DFT results

With r2SCAN+rVV10, we obtain for C9H9Cl2N3O3S (space group P-1) a ⟨V_Bader⟩(C) of 9.5 Å³, a ⟨V_Bader⟩(H) of 4.9 Å³, a ⟨V_Bader⟩(O) of 16.8 Å³, a ⟨V_Bader⟩(N) of 13.6 Å³, a ⟨V_Bader⟩(S) of 5.0 Å³ and a ⟨V_Bader⟩(Cl) of 30.2 Å³.
Calculations on Ca3CoScO6 (space group R-3c) with r2SCAN+U yield a ⟨V_Bader⟩(Ca) of 11.3 Å³, a ⟨V_Bader⟩(Co) of 7.1 Å³, a ⟨V_Bader⟩(Sc) of 8.7 Å³ and a ⟨V_Bader⟩(O) of 12.9 Å³.
Calculations on KPbLaCl6 (space group P4_2nm) with r2SCAN+rVV10 yield a ⟨V_Bader⟩(K) of 20.9 Å³, a ⟨V_Bader⟩(Pb) of 24.6 Å³, a ⟨V_Bader⟩(La) of 21.1 Å³ and a ⟨V_Bader⟩(Cl) of 37.2 Å³.
With r2SCAN+U, we obtain for alluaudite-type AgMn3(H2AsO4)(AsO4)2 a ⟨V_Bader⟩(Ag) of 19.2 Å³, a ⟨V_Bader⟩(Mn) of 10.2 Å³, a ⟨V_Bader⟩(H) of 1.3 Å³, a ⟨V_Bader⟩(As) of 7.6 Å³ and a ⟨V_Bader⟩(O) of 14.5 Å³.